- Mo (space group Im-3m), substitutional Nb impurity: r2SCAN + defect scattering theory residual resistivity increase per at.% of defects, dilute limit 0.265 μΩ cm per at.%
- Al3Sc (space group Pm-3m), interstitial Sc, having pushed one Al off its site: RPBE + defect scattering theory (remark: not checked against measurements; less reliable, as a host atom has left its site) residual resistivity increase per at.% of defects, dilute limit 26.3 μΩ cm per at.%
- CuAl (space group C2/m), Cu on Al's site, the 2d Al site, cell with β = 125°: RPBE + defect scattering theory (remark: not checked against measurements) orientationally averaged specific residual resistivity (dilute limit) 2.62 μΩ cm per at.%
- Ni₂Si (space group Pnma), P interstitial: RPBE + defect scattering theory (remark: not checked against measurements; may not be converged with the cell's size; a host atom left its site as it relaxed) orientationally averaged specific residual resistivity (dilute limit) 33.5 μΩ cm per at.%